Computed values

Pd3InSn (C2/m), (100) slab, 19.4 Å film
functional: r2SCAN+rVV10
D(E) averaged from about 0.2 eV below to about 0.2 eV above E_F: 0.312 states/eV per atom

LaCuIn (P-62m)
functional: r2SCAN+SOC
D(E) averaged from about 0.2 eV below to about 0.2 eV above E_F: 0.571 states/eV per atom

ordered Zr0.5Ti0.5Si2 (Pmma), (110) slab, 7.6 Å film
functional: GGA-PBEsol
D(E) averaged from about 0.2 eV below to about 0.2 eV above E_F: 0.382 states/eV per atom

Fe2PtNi4 (Cm)
functional: HSE06
D(E) averaged from about 0.2 eV below to about 0.2 eV above E_F: 0.254 states/eV per atom
spin polarisation in the vicinity of the Fermi level: -20.14 %
max. atomic spin moment m_s: 3.487 Bohr magnetons

Ti3Cu2 (I4/mmm), (110) slab, 8.7 Å film
functional: GGA-PBEsol
D(E) averaged from about 0.2 eV below to about 0.2 eV above E_F: 1.019 states/eV per atom

Ti3FeIr2 (P4/mmm)
functional: HSE06
D(E) averaged from about 0.2 eV below to about 0.2 eV above E_F: 0.395 states/eV per atom

Pt, (311) slab, 9.5 Å film
functional: HSE06
D(E) averaged from about 0.2 eV below to about 0.2 eV above E_F: 1.069 states/eV per atom

Cu4Zn3Al2 (P-3m1), (10-10) slab, 10.8 Å film
functional: HSE06
D(E) averaged from about 0.2 eV below to about 0.2 eV above E_F: 0.272 states/eV per atom

YNbSn (P4/nmm)
functional: MS1
D(E) averaged from about 0.2 eV below to about 0.2 eV above E_F: 0.997 states/eV per atom

ScZrZn2 (P4/mmm)
functional: SCAN+rVV10
D(E) averaged from about 0.2 eV below to about 0.2 eV above E_F: 0.819 states/eV per atom
average Fermi velocity: 2.511 10⁵ m/s

HfCu2 (P6/mmm), (10-11) slab, 20.1 Å film
functional: r²SCAN
D(E) averaged from about 0.2 eV below to about 0.2 eV above E_F: 0.555 states/eV per atom

RuSn2 (I4/mcm)
functional: GGA-PBEsol
D(E) averaged from about 0.2 eV below to about 0.2 eV above E_F: 0.685 states/eV per atom